Computed values

Calculations on B at the Ir(111)/TiN(111) coincidence interface with Ti-terminated TiN (A = 1.02 nm² per solute, coincidence lattice of 16:13 surface meshes, azimuthal rotation 13.9°, TiN strained by 0.8% and 0.8%) with r2SCAN (remark: this method missed its lab check; an idealized interface, with no sites tried inside the TiN; the conductor would break within itself first) yield a Rice-Wang change in the work of separation per solute atom (negative if embrittling) (solute on the TiN fracture surface) of 0.73 eV and a change in the work of separation per area (solute on the TiN fracture surface) of 0.11 J/m².
Calculations on GeCl<sub>4</sub>/a-SiO<sub>2</sub> with 4.1 surface OH groups per nm² (not dissociated, surface concentration 0.69E14 cm-2) with RPBE-D3//r2SCAN+rVV10 (remark: the same calculation in r2SCAN+rVV10 missed its lab check; one small patch, and a learned potential made the glass; the surface is metastable, as it has a lower form) yield an adsorption energy (negative if bound) of -0.61 eV.
With r2SCAN with HSE06 band edges + a hydrogenic model with r2SCAN's band mass, we obtain for the Si<sub>i</sub> defect in rhombohedral GaInO<sub>4</sub>Zn (#160) (best-case growth conditions for incorporation, μ_Si = -3.15 eV with the elemental standard state as zero) (remark: a lower state may be missing; not checked against measurements) a formation energy with Fermi level at valence band top (charge +1) of 1.42 eV and a formation energy with Fermi level at valence band top (charge 0) of 4.42 eV.
Calculations on interstitial F in amorphous In-Zn oxide (In:Zn = 5:1) (at a site where it rests at charge -1 as a fluoride ion, with F bonded to In at 2.21 Å, In at 2.32 Å, In at 2.36 Å, Fermi level at the conduction band minimum, against ½F2) with r2SCAN (remark: a learned potential made the glass; not checked against measurements; one site in one model) yield a formation energy (charge -1) of -3.04 eV.